Computed values

## amorphous Ga-Zn oxide (Ga:Zn = 1:1), O atom (bonded to 2 Ga and 1 Zn; 3.18 Å from the defect) at an O vacancy (charge 0; the missing O was bonded to 1 Ga and 3 Zn; nearest metals Zn at 1.5 Å, Zn at 1.6 Å, Zn at 1.9 Å, Ga at 1.9 Å and Zn at 3.7 Å)
r2SCAN meta-GGA results
remark: not checked against measurements; a learned potential made the glass; with the core hole its sign may differ
initial-state O 1s binding-energy shift (relative to its element's mean in the defect-free film): 0.05 eV
initial-state O 1s binding-energy shift (relative to the same atom without the defect): 0.07 eV

## In-Ga-Zn oxide (amorphous, 4:2:3 metal atomic ratio), O atom (bonded to 2 In and 1 Zn; 2.99 Å from the defect) at an O vacancy with one H 3.4 Å away (charge -1; as H on metal; the missing O was bonded to 1 In, 1 Ga and 2 Zn; the metals nearest to the vacant site are In at 1.4 Å, In at 2.1 Å, In at 2.1 Å, Zn at 3.0 Å and Ga at 3.4 Å)
r2SCAN meta-GGA results
remark: not checked against measurements; a learned potential made the glass; metals trap two of the electrons, and in HSE06 such forms are almost never as stable as charge +1; without the cell's charged background, about 0.2 eV higher per unit of positive charge; with the core hole its sign may differ
initial-state O 1s binding-energy shift (relative to its element's mean in the defect-free film): -0.33 eV
initial-state O 1s binding-energy shift (relative to the same atom without the defect): -0.04 eV

## amorphous ternary oxide containing indium and gallium in a mole ratio of 1 to 2, O atom (bonded to 1 In and 2 Ga; 3.83 Å from the defect) at interstitial H (charge -1; as H on metal; nearest metals Ga at 1.8 Å, In at 2.0 Å, In at 2.7 Å, Ga at 3.2 Å and In at 3.4 Å)
r2SCAN meta-GGA results
remark: not checked against measurements; a learned potential made the glass; usually not the lowest form at this charge; without the cell's charged background, about 0.2 eV higher per unit of positive charge; with the core hole its sign may differ
initial-state O 1s binding-energy shift (relative to its element's mean in the defect-free film): -0.38 eV
initial-state O 1s binding-energy shift (relative to the same atom without the defect): -0.04 eV

## In-Ga-Zn oxide (amorphous, 3:2:1 metal atomic ratio), O atom (bonded to 2 In and 1 Ga; 3.78 Å from the defect) at an O vacancy holding two H (charge +2; as one H on metal and a hydroxyl; the missing O was bonded to 2 In and 2 Ga; nearest metals Ga at 1.7 Å, In at 2.3 Å, In at 2.4 Å, Ga at 2.6 Å and In at 3.5 Å)
r2SCAN meta-GGA results
remark: not checked against measurements; a learned potential made the glass; without the cell's charged background, about 0.2 eV higher per unit of positive charge; with the core hole its sign may differ
initial-state O 1s binding-energy shift (relative to its element's mean in the defect-free film): -0.58 eV
initial-state O 1s binding-energy shift (relative to the same atom without the defect): 0.18 eV